DFT results

| crystal | symmetry | functional | result |
|---|---|---|---|
| Mo1 Ni1 O9 P2 | No. 62 | r2SCAN+U | formation energy -2.06 eV/atom |
| LiHgZn3InS6 | P1 | r²SCAN | volume 21.5 Å³/atom |